DFT results

Crystal	Symmetry	Case	Theory	d$_{min}$(C–Al), q = +1 [angstrom]	d$_{min}$(C–As), q = 0 [angstrom]	d$_{min}$(C–Al), q = -1 [angstrom]	d$_{min}$(C–Al), q = -2 [angstrom]
ordered In$_{0.25}$Al$_{0.75}$As	P$\bar{4}$3m, cubic	point defect $\mathrm{C_{i}}$, an ordered alloy	DD-RSH-CAM	1.88	1.92	1.91	1.92